Simulation summary

With DFT-r2SCAN, we obtain for Mg2WPt9 [P4/mmm, #123] a modulus of elasticity in shear of 100 GPa, an E of 263 GPa, a Poisson's coefficient ν of 0.31, a calculated density of 18.1 g cm⁻³, a bulk modulus of 230 GPa and a universal anisotropy index A^U of 0.24.

With DFT-r2SCAN, we obtain for Ca2CuIn [P4/mmm, #123] a modulus of elasticity in shear of 22.7 GPa, an E of 57.1 GPa, a Poisson's coefficient ν of 0.26, a calculated density of 4.28 g cm⁻³, a bulk modulus of 39.4 GPa and a universal anisotropy index A^U of 1.1.

With r²SCAN+rVV10, we obtain for BaMnSb2 [I4/mmm] a modulus of elasticity in shear of 30.1 GPa, an E of 73.0 GPa, a Poisson's coefficient ν of 0.21, a calculated density of 5.96 g cm⁻³, a bulk modulus of 42.1 GPa and a universal anisotropy index A^U of 0.22.

With DFT-r2SCAN, we obtain for Ti2IrPtCu2In2 [P-4m2] a modulus of elasticity in shear of 32.9 GPa, an E of 92.6 GPa, a Poisson's coefficient ν of 0.41, a calculated density of 11.1 g cm⁻³, a bulk modulus of 170 GPa and a universal anisotropy index A^U of 7.7.